TaNbSn4 [I422] | PET-OMat-S (machine-learned potential) | bulk modulus B 87 GPa
cubic Fe₃O₄ [Fd3̄m], Mo dopant on a Fe site (MoFe) (4-fold site), site fraction 1/12 | PBEsol | unit-cell edge length a 8.451 angstrom | mean distance between the dopant and its 4 nearest neighbours 1.810 angstrom | volume change per atom 15.88 %
AlIn3SbTe3 [Immm] | r²SCAN | density of states within about 0.4 eV of the Fermi energy 0.332 states/eV per atom
CoCuAl2 [Fm-3m], (110) surface, 8.2 Å film | PBEsol | density of states within about 0.2 eV of the Fermi energy 0.557 states/eV per atom
rhombohedral Zn₄BeS₅ [R3m], (112̄0) surface plane, t_film = 7.4 Å | HSE06 | computed electronic band gap 3.86 eV
monoclinic VH₄O₂Cl₂ [C2/m] | AM05 (remark: not the ground state) | ΔH_f -1.13 eV atom⁻¹
monoclinic Al₂In₂BAs₃P₂ [Cm] | HSE06 | computed electronic band gap 0.98 eV
trigonal InPdPtY [P3̄m1] | r²SCAN | unit-cell edge length a 4.555 angstrom | length of lattice vector c 9.006 angstrom
monoclinic Cr₂Sc₂CSi₂ [C2/m], (100) surface plane, t_film = 8.5 Å | PBEsol | surface energy γ 2.81 J/m^2
orthorhombic Cu₂SiS₃ [Fdd2], (010) surface plane, t_film = 11.0 Å | HSE12s | E_vac − E_CBM 4.00 eV
Ga2Al3AsSb4 [P1], Mg substituting for Al (site 2 of 3), 1 in 12 | HSE06 | computed width of the largest electronic gap close to E_F 1.016 eV | computed HOMO-LUMO energy gap ΔE_HL 0.000 eV
Lu2Te3 [R-3], (11-20) surface, 14.6 Å film | HISS | computed smallest valence-to-conduction band gap at the same k-point 2.045 eV